[r²SCAN] In4NAs3 (Cm, monoclinic): crystallographic density Dx = 5.864 g/cc, mean nearest-neighbour (NN) spacing = 2.406 Å, cell parameter a = 13.67 Å, unit-cell parameter b = 4.116 Å, c = 7.149 Å, angle between the a and c axes of the conventional cell = 100.6 deg
[r²SCAN] Sr4PdPt3As4 (C2): density of electronic states g(E) within roughly 0.4 eV on either side of the Fermi level = 0.399 states/eV per atom, highest phonon frequency at q = 0 for the cell used in the calculation = 215.5 cm-1, energy of mixing ΔE_mix (reference states: SrPtAs and SrPdAs, both in space group I41md) = -1.815 meV per atom
[GGA-PBEsol] RbYTe2 (rubidium yttrium telluride) (P-3m1, trigonal): Debye temperature from elastic constants = 184.7 K
[LC-ωPBE] Sn6STe5 (P-3m1): calculated electronic band gap = 3.5 eV
[HSE] KScO2 (potassium scandium oxide) (P63/mmc, hexagonal), cell parameters taken from KLuO2: calculated minimum direct band gap = 5.460 eV
[HSE] ordered BeCdSe0.5Te1.5 (Amm2, orthorhombic): calculated minimum direct band gap = 1.881 eV
[HISS] Ga5NAs4 (I-4, tetragonal): calculated electronic band gap = 1.8 eV
[PET-MAD-S 1.6 (machine-learned potential)] MgHg3Te4 (P-4m2): volume per atom = 35 Å^3/atom
[AM05] CdCaOSe (P63mc, hexagonal) (remark: doubtful): one-third of the trace of the high-frequency dielectric tensor = 5.849, mean long-wavelength refractive index = 2.418
[r2SCAN-L] CrB-type ScSi, pressurized to 7.5 GPa: density of electronic states g(E) within roughly 0.2 eV on either side of the Fermi level = 0.490 states/eV per atom, mean Fermi velocity ⟨vF⟩ = 4.449 10⁵ m/s
[HSE] ScGaN2 (Cm), -1% uniaxial strain along [010]: d_max from Sc to its first coordination shell = 2.183 Å, avg. transverse strain εT = 0.371 %
[HSE] Zn4BeS4Te (R3m, rhombohedral), uniaxially strained by -3.6% along [11-20], zero transverse strain: mean nearest-neighbour (NN) spacing = 2.283 Å, d_min(Be–first shell) = 2.071 Å, d_max from Be to its first coordination shell = 2.322 Å